Crystal & Symmetry & Case & Functional & Theoretical band gap [eV] \\
\hline
O6SnSr2Zr & P4/m, no. 83 & (001) in-plane biaxial strain of -1% & DFT-PBEsol & 3.51 \\